Simulation summary

## threefold-coordinated Si atom with one dangling bond and three C neighbours, near the interface between SiO2 and 4H-SiC(1-100), 0.3 Å into the 4H-SiC from interface 1
TASK results
remark: one site in one model; shallow levels aren't counted
stable charge with the Fermi level at the VBM of 4H-SiC: 1 e
stable charge with the Fermi level at the CBM of 4H-SiC: -1 e